splitting of the Si–Si linkage in SiH(SiH3)2-SiH3 (a molecular model of silicon) by the combined action of two HF in water, 3 more waters included explicitly, 1 mol dm⁻³ etchant with its components already associated, proceeds associatively | r2SCAN-D4/SMD//B3LYP-D4 (remark: this method missed its lab check; the change with temperature is unreliable) | common logarithm of the transition-state theory (TST) rate per bond per second with 1 molar pre-associated etchant at 80 °C -8.2
the aqueous oxidation of the Si-Si bond of SiH2(OH)-SiH3 (a cluster model of silicon) by HO2⁻, 3 further explicit waters, etchant at 1 mol/L, multistep oxidation | LC-ωPBE-D3(BJ)/SMD//B3LYP-D4 (remark: this method missed its lab check; the change with temperature is unreliable) | log10 of the per-bond transition state theory rate in s⁻¹ at 80 °C in 1 M etchant 5.1